First-principles data

Ag1 Cu3 Mo2 Nb2 (space group P4mm, no. 99) ((001) plane strained biaxially by +1.6%) was studied in PBEsol, where its N(E) within ~0.2 eV of EF equals 0.759 states/eV per atom, its energy relative to the unstrained structure equals 7.095 meV atom⁻¹ and its average in-plane stress (σxx + σyy)/2 (tensile > 0) equals 4.929 GPa.